Crystal; Symmetry; Method; Result
TbPS; Pnma; r²SCAN; "shear elastic modulus 57.0 GPa; Young's modulus 140 GPa; Poisson ratio 0.23; crystal density 6.10 g/cm^3; bulk modulus under hydrostatic loading 87.5 GPa; Ranganathan–Ostoja-Starzewski anisotropy index 0.37"
ScZrFeIr; F-43m; r²SCAN; "average Sc Bader charge 1.53 e; average Zr Bader charge 1.51 e; average Fe Bader charge -0.74 e; average Ir Bader charge -2.30 e"
BaNiRhP2; I-4m2; r²SCAN; "energy width ΔE of the hyperbolic window 0.00 eV; ⟨ε_2^inter⟩ (800–2500 nm) 19"
Ti3MnC2As2; P3m1; r²SCAN; average volume per atom 13 Å^3/atom
HfTiC; P3m1; r²SCAN; "reflectance (λ = 450 nm) 39 %; reflectance (λ = 550 nm) 32 %; reflectance (λ = 633 nm) 44 %; reflectance (λ = 650 nm) 46 %"
Mg2Rh5ZnB2; P4/mbm; r²SCAN; electronic DOS at the Fermi energy 0.30 per eV per atom
C14 YMg2; P63/mmc; r²SCAN; "energy width ΔE of the hyperbolic window 0.00 eV; ⟨ε_2^inter⟩ (800–2500 nm) 39"
Sr9Cu2Zn4O14; C2/m; r²SCAN; elastic stiffness constant C46 -0.1 GPa